{"compound": "Ta2WRu", "space_group": "Fm-3m", "method": "r2SCAN", "ε_2^inter(0.5 eV)": 19, "ε_2^inter(0.75 eV)": 47, "ε_2^inter(1 eV)": 38, "ε_2^inter(1.25 eV)": 40, "ε_2^inter(1.5 eV)": 46, "ε_2^inter(2 eV)": 57}
{"compound": "La₃Ag₈Al₃", "space_group": "C2/m", "method": "r2SCAN", "ρλ along the worst axis [×10⁻¹⁶ Ω m²]": 31.3}